Simulation summary

GGA-PBE gives As2Ni [C2/c] a calculated smallest direct gap of 0.525 eV. As measured, As2Ni (β, rammelsbergite, marcasite type, Pnnm) has a band gap of 0.05 eV (ceramic, thermal gap, approximate, from data at 400-500 K, resistivity vs temperature).
r2SCAN meta-GGA predicts that a (0 1 0) slab of CoFe2Mn [Imm2] (4.0 Å film) has a work function of 4.70 eV.